{"formula": "beta-SiC", "case": "Cr incorporated on the C sublattice (Cr_C), charge +2, 2 unpaired electrons, Cr relaxed off the site, like an interstitial beside a vacancy, no free-carrier scattering, 1e20 defects/cm³", "xc": "r2SCAN + T-matrix and Boltzmann transport", "remark": "this method missed its lab check on dopants that give free carriers; the defect's scattering is probably a little low; leaves out scattering by the defect's spin or reorientation; rough, as a distortion around the defect is nearly unstable; the force constants are rough", "average inverse relaxation time for phonon-defect scattering at 2 THz [ns⁻¹]": 3.2, "average inverse relaxation time for phonon-defect scattering at 3 THz [ns⁻¹]": 360, "average inverse relaxation time for phonon-defect scattering at 4 THz [ns⁻¹]": 80, "average inverse relaxation time for phonon-defect scattering at 6 THz [ns⁻¹]": 200, "average inverse relaxation time for phonon-defect scattering at 8 THz [ns⁻¹]": 250, "average inverse relaxation time for phonon-defect scattering at 12 THz [ns⁻¹]": 200}
{"formula": "ZnInGaO4", "sg": "R3m, #160", "case": "Mg incorporated on the In sublattice (Mg_In), ordered model, charge +1, no free-carrier scattering, 1e20 defects/cm³", "xc": "PBEsol (partly with r2SCAN force constants) + T-matrix and Boltzmann transport", "remark": "the same calculation in r2SCAN missed its lab check on dopants that give free carriers; the defect's scattering is probably a little low; the real, disordered material conducts heat much less well", "average inverse relaxation time for phonon-defect scattering at 0.5 THz [ns⁻¹]": 0.083, "average inverse relaxation time for phonon-defect scattering at 1 THz [ns⁻¹]": 1.5, "average inverse relaxation time for phonon-defect scattering at 1.5 THz [ns⁻¹]": 10}